Calculated properties

When I on P's site in zinc-blende AlP (F-43m) is calculated with DD-RSH-CAM, the nearest-neighbour I–Al distance, charge state +2 is 2.76 Å, the I off-site displacement, q = +2 is 0.02 Å, the nearest-neighbour I–Al distance, charge state +1 is 2.75 Å, the I off-site displacement, q = +1 is 0.14 Å, the nearest-neighbour I–Al distance, charge state 0 is 2.73 Å and the I off-site displacement, q = 0 is 0.15 Å.